trigonal Zn<sub>2</sub>MgS<sub>2</sub>Se (P3m1)
functional: revTPSS
calculated widest gap near the Fermi level: 1.858 eV
calculated gap between filled and empty levels: 1.858 eV

SnSi2Ge3 (P3m1), (11-20) surface, 4.1 Å film, hydrogen-capped
functional: PBEsol
electron affinity: 3.01 eV

triclinic Si<sub>5</sub>C<sub>3</sub> (P1), V<sub>C</sub><sup>×</sup> center (site 3 of 3), carbon-rich, 32 atoms/cell
functional: LDA
remark: doubtful: it includes the strain energy of another functional's geometry
formation energy: 0.57 eV

HfSSe (P3m1)
functional: PBE
calculated widest gap near the Fermi level: 0.602 eV
calculated gap between filled and empty levels: 0.602 eV

trigonal VMoS<sub>2</sub>Se<sub>2</sub> (P3m1), v<sub>S</sub><sup>×</sup> center (next to 3 Mo), pure-element reservoirs, 24-atom supercell
functional: LDA
remark: doubtful: it includes the strain energy of another functional's geometry
formation energy: 3.85 eV

BiSbSeTe<sub>2</sub>, As<sub>Se</sub> center in a sheet, substitution level 1/4
functional: PBE
remark: doubtful: the moment doesn't fit the electron count, so bands are partly filled on this k-mesh
net spin moment of the cell: 0.686 μB
largest spin moment on one atom: 0.092 μB

rhombohedral Mg<sub>6</sub>As<sub>3</sub>P (R-3m)
functional: PBEsol
remark: doubtful: the cell and its end members may not have kept one structure
energy of mixing from Mg3P2 and Mg3As2 in the Pn-3m structure: 0.845 meV/atom

TiNbSi4 (Amm2), (010) surface, 3.6 Å film
functional: PBE
work function: 4.66 eV

orthorhombic NiPdGe<sub>2</sub> (Pmn2<sub>1</sub>)
functional: MACE-MPA-0 (machine-learned potential)
volume: 15.2 Å³/atom

monoclinic InSc<sub>5</sub>O<sub>9</sub> (Cm)
functional: PBE
remark: doubtful: it includes the strain energy of another functional's geometry
formation energy: -3.21 eV/atom

hexagonal AlRh<sub>3</sub> (P6<sub>3</sub>/mmc), V<sub>Rh</sub><sup>×</sup> center, rhodium-rich, 24 atoms/cell
functional: PBEsol
formation energy: 1.75 eV

tetragonal SnCuO<sub>2</sub> (P4mm)
functional: PBE+D3(BJ)
lattice constant a: 3.859 Å
density: 5.885 g/cm³
mean distance to the nearest neighbour: 2.035 Å

trigonal titanium monoaluminide (P-3m1)
functional: PBE
lattice constant a: 2.956 Å
lattice constant c: 8.935 Å
density: 3.675 g/cm³
mean distance to the nearest neighbour: 2.795 Å
shortest distance between two atoms: 2.788 Å
observed: TiAl (P4/mmm): density 3.9 g/cm³

trigonal Ge<sub>3</sub>C (P3m1), (11-20) surface, 7.2 Å thick layer
functional: PET-OMAD-S (machine-learned potential)
surface energy: 0.63 J/m2

tetragonal NiCoSi<sub>2</sub> (P4/mmm), (110) surface, 11.8 Å thick layer
functional: SevenNet-0 (machine-learned potential)
surface energy: 0.39 J/m2

tetragonal NiRuHf<sub>2</sub> (P4/mmm), (110) surface, 4.5 Å thick layer
functional: PBEsol
remark: doubtful: it includes the strain energy of another functional's geometry
surface energy: 2.05 J/m2

YSc2In3N6 (C2/m), (100) surface, 4.9 Å film
functional: PBEsol
mean distance to the nearest neighbour: 2.215 Å
distance between the film's outermost nuclei: 3.587 Å
shortest distance between two atoms: 2.092 Å

orthorhombic Sn<sub>3</sub>Si<sub>2</sub>CGe<sub>4</sub> (Imm2), (100) surface, 4.0 Å thick layer
functional: PBEsol
mean distance to the nearest neighbour: 2.293 Å
distance between the film's outermost nuclei: 2.866 Å
shortest distance between two atoms: 1.844 Å

trigonal MoAlNb (P3m1), (11-20) surface, 11.3 Å thick layer
functional: revPBE
work function: 4.01 eV

monoclinic As<sub>4</sub>S<sub>3</sub>Se<sub>3</sub> (Cm), sheet, 3 layers thick
functional: PBE+D3(BJ)
remark: doubtful
electron affinity: 4.21 eV

tetragonal CdK<sub>2</sub>SiSe<sub>4</sub> (I-4)
functional: MACE-MPA-0 (machine-learned potential)
volume: 30.9 Å³/atom

orthorhombic VTiHf<sub>2</sub>O<sub>8</sub> (C222)
functional: LDA
volume: 12.1 Å³/atom

trigonal Al<sub>3</sub>PAs<sub>2</sub> (P3m1), V<sub>P</sub><sup>×</sup> center, pure-element reservoirs, 24-atom supercell
functional: r2SCAN
remark: doubtful: it includes the strain energy of another functional's geometry
formation energy: 4.64 eV

pyrite-type magnesium difluoride, (001) surface, 7.5 Å thick layer
functional: PBE
electron affinity: 2.74 eV

InGa2Al2As5 (Imm2), (010) surface, 8.1 Å film
functional: LDA
ionization potential: 5.24 eV

tetragonal TiWO<sub>4</sub> (I-4m2)
functional: LDA
density of states within about 0.2 eV of the Fermi level: 0.290 states/eV per atom

CaMn5S6 (C2/m), (100) surface, 16.6 Å film
functional: PBE
remark: not the ground state
density of states within about 0.2 eV of the Fermi level: 0.426 states/eV per atom
spin polarisation near the Fermi level: 5.56 %
largest spin moment on one atom: 4.189 μB

chalcopyrite AgAlSe2 (I-42d)
functional: LDA
hole mass (harmonic mean over directions): 0.310 m_e
highest zone-centre vibration of the computed cell: 359.1 cm⁻¹

MnCdCl<sub>4</sub>, sheet
functional: WC
remark: doubtful
hole mass (harmonic mean over directions): 1.426 m_e

monoclinic Al<sub>8</sub>Nb<sub>2</sub>Ti (C2/m)
functional: PBE
density of states within about 0.4 eV of the Fermi level: 0.465 states/eV per atom
energy of mixing from Nb3Al8 and Ti3Al8 in the C2/m structure: 4.083 meV/atom

hexagonal Mo<sub>3</sub>KTe<sub>3</sub> (P6<sub>3</sub>/m), (0001) surface, 11.4 Å thick layer
functional: LDA
work function: 4.62 eV

Ga3Al2As2Sb3 (Cm), (010) surface, 8.4 Å film
functional: LDA
ionization potential: 4.96 eV